DFT results

With DFT-r2SCAN, we obtain for Cd5Se4S (R3m) a crystallographic density Dx of 5.38 g cm⁻³, an E_hull (compound itself excluded from the hull) of 6 meV per atom and a crystal binding energy relative to isolated atoms of 2.61 eV/atom.
With r2SCAN+rVV10, we obtain for orthorhombic Y₃Ga₅ (Pnma) a cell volume per atom of 21 Å^3/atom.
Calculations on triclinic KBi₄Cu₃W₈O₃₂(100) surface (P1̄) with DFT-r2SCAN yield an E_surf of 0.3 J/m2.
With r2SCAN+rVV10, we obtain for K2Ge2O5 (C2/c) a cell volume per atom of 17 Å^3/atom.
Calculations on the (310) surface of Hf4TaN4 (I4/m) with DFT-r2SCAN yield an E_surf of 1.8 J/m2.
With DFT-PBEsol, we obtain for tetragonal Lu₄SiS₃ (I4/mmm) (face: (0 0 1)) a weighted surface energy of the Wulff shape of 0.81 J/m2, a flatness of the Wulff construction of 1, an equilibrium crystal shape (ECS) elongation of 1.06, an ECS sphericity of 0.81, an E_f of a 5 nm nanoparticle of -1.575 eV/atom and a proportion of the equilibrium crystal habit covered by {001} faces of 32 %.
Calculations on orthorhombic Bi₂TeO₆(131) surface (Cmce) with DFT-r2SCAN (remark: with the NH3 split) yield a ΔE_ads(NH₃) at a metal/metalloid cation site of -1.90 eV.
Calculations on trigonal ScHfN (P3m1) with DFT-r2SCAN (remark: the magnetic order is undecided) yield a largest site-resolved magnetic moment of 0.11 μB, a magnetization of 0.08 T and a modulus of the electron spin polarization P(EF) of 56 %.
With r2SCAN+U, we obtain for CaVSi2O6 (C2/c) a calculated direct band gap of 2.52 eV.
With DFT-r2SCAN, we obtain for orthorhombic ZnZrN₂ (Pna2₁) a crystallographic density Dx of 5.65 g cm⁻³, an E_hull (compound itself excluded from the hull) of 59 meV per atom and a crystal binding energy relative to isolated atoms of 5.24 eV/atom.
With DFT-r2SCAN, we obtain for orthorhombic Ba₂IrO₃ (Immm) a shear elastic modulus of 52 GPa and a tensile modulus of 134 GPa.
With a search for surface states (r2SCAN+rVV10), we obtain for α-germanium telluride (remark: a learned potential puts a cut that couldn't be used 0.07 J/m² lower; a narrow gap among heavy atoms, without spin-orbit coupling) a surface band gap (semilocal DFT) of 0.42 eV.
With HSE06 with spin-orbit coupling where it matters, averaged at 300 K, over all directions, we obtain for monoclinic Cu₂ZnSnTe₂Se₂ (C2) an average hole effective mass (HSE06) of 0.50 m0.
Calculations on chalcopyrite cadmium germanium phosphide(110) surface with the study of adsorption in HSE06+D4 (starting from r2SCAN's structures) yield a CO adsorption energy (HSE06+D4) of -0.36 eV.
With r2SCAN+rVV10, we obtain for CdZnSe2 (P-4m2) a shear elastic modulus of 20 GPa and a tensile modulus of 55 GPa.
Calculations on monoclinic La₂GeS₅ (P2₁/c) with DFT-r2SCAN yield a calculated direct band gap of 2.53 eV.